intermetallic Hf3Ir2RhAl3(10-10) surface (P-62m), 18.6 Å thick layer by r²SCAN+rVV10 → WF 4.3 eV
Ni3AgAl4 (P4/mmm), (110) surface, 10.2 Å film by v2-sregTM → WF 4.7 eV